Computed values

Formula  Method  Result
CoSi2 on Si, type B, 2/3 P in plane 2, doped to 3 × 10²⁰ cm⁻³  PBEsol interface lineup with HSE06 bulk band edges including spin-orbit coupling  electron barrier 0.279 eV
Zr3Si5-contacted silicon with 1/3 Al occupancy of plane 2 at a doping level of 3×10²⁰/cm³  Ours   (PBE)  electron barrier 0.183 eV; work of separation 2.50 J/m²; Fermi level's depth in the slab's own bands 0.00 eV; log10 of the p-type contact resistivity -8.70 Ω cm²